Computed values

Task: estimate the r2SCAN+rVV10 result for a surface Co atom (bonded to 9 Co, and to C and Co of the adsorbate; level with the adsorbate-free surface's top heavy atom; one of 3 alike) beside the adsorbed product of the step CCTBA → CO* + C11H10Co2O5* (CCTBA dissociates at its Co-C bond) on adsorbate-free Co (0001) facet (adsorption density 1.19 nm⁻²) (remark: the product may have lower forms).
Answer: shortest bond length Co-Co 2.37 Å, longest bond length Co-Co 2.61 Å, bond length Co-C (to the adsorbate) 1.98 Å and bond length Co-Co (to the adsorbate) 2.40 Å